Formula; Case; Theory; Remark; ¹⁷O quadrupolar coupling constant C_Q [MHz]
am-InGaZnO4; "O atom (bonded to 1 In, 1 Ga and 1 Zn; 2.18 Å from the defect) at an O vacancy holding two H (charge +2; as one H on metal and a hydroxyl; the missing O was bonded to 1 In and 2 Ga; nearest metals Ga at 1.9 Å, Ga at 2.1 Å, In at 2.3 Å, Zn at 2.9 Å and Zn at 3.1 Å)"; HSE06 on r2SCAN geometries; "such values missed their lab check; a learned potential made the glass; includes a lasting rearrangement of the glass"; 3.70